Crystal & Symmetry & System & Theory & Result \\
\hline
4H-SiC & - & N interstitial (N$_\text{i}$), 4H polytype, charge +2, spin 1/2, about Cs symmetry, nucleus: C with 4 Si at 1.83 to 1.90 Å, 2.71 Å from the atom with the most spin, mean of 2 alike & DD-PBE0 on HSE06 geometries & isotropic ¹³C hyperfine coupling constant 8.54 MHz; b(¹³C) (where A∥ = a + 2b) 2.17 MHz; net unpaired spin inside the atomic Voronoi polyhedron 0.017 electrons \\
C & Fd-3m & F on C's site, charge -2, spin 1/2, about Cs symmetry, nucleus: C with 4 C at 1.52 to 1.55 Å, 2.31 Å from the atom with the most spin & hybrid DFT (HSE06) & isotropic ¹³C hyperfine coupling constant 48.3 MHz; b(¹³C) (where A∥ = a + 2b) 4.33 MHz; net unpaired spin inside the atomic Voronoi polyhedron 0.038 electrons; s contribution to the site's PAW-sphere spin magnetisation 0.007 electrons; integrated p spin density inside the atomic PAW sphere 0.021 electrons \\